Cs₂NaInI₆ (cesium sodium indium iodide) [Fm-3m] / r2SCAN+rVV10 / mean atomic volume 42.7 Å3/atom
La₄InC (lanthanum indium carbide) [Cmcm] / r²SCAN / mean atomic volume 30.7 Å3/atom